trigonal MgZn₂Si₃N₆ in P31m, no. 157 by r2SCAN+D3(BJ)-ATM (remark: doubtful) => hole effective mass mh* harmonically averaged over directions 0.869 m_0
Na3AsS2Se2 in P21 by vdW-DF2 => hole effective mass mh* harmonically averaged over directions 1.013 m_0
δ-GaSe in P63mc, sheet, 1 layer by GLLB-SC => hole effective mass mh* harmonically averaged over directions 2.799 m_0
monoclinic ordered In₀.₅Ga₀.₅Se₀.₅Te₀.₅ in Cm, no. 8, sheet, 1 layer thick by GLLB-SC => hole effective mass mh* harmonically averaged over directions 0.247 m_0
NaBaPbReO6 in F-43m by WC (remark: doubtful) => hole effective mass mh* harmonically averaged over directions 1.996 m_0
In4TeSeS2 in Pm, sheet, 1 layer by r2SCAN+D4 => hole effective mass mh* harmonically averaged over directions 0.281 m_0
monoclinic ordered AlAs₀.₂₅Sb₀.₇₅ in Cm, no. 8 by TPSS => hole effective mass mh* harmonically averaged over directions 0.213 m_0
monoclinic LuSc₅Ta₂O₁₄ in C2, no. 5 by PBE => hole effective mass mh* harmonically averaged over directions 1.845 m_0
ordered PtSe₀.₂₅S₀.₇₅Te, sheet by r2SCAN (remark: doubtful) => hole effective mass mh* harmonically averaged over directions 1.774 m_0
monoclinic Sb₃AsO₆ in P2₁, no. 4 by PBE+D3 => hole effective mass mh* harmonically averaged over directions 1.413 m_0
In4SbAsP2 in P-42m by mBJ => hole effective mass mh* harmonically averaged over directions 0.112 m_0
rhombohedral ZnSiN₂ in R3m, no. 160 by PBE => hole effective mass mh* harmonically averaged over directions 0.561 m_0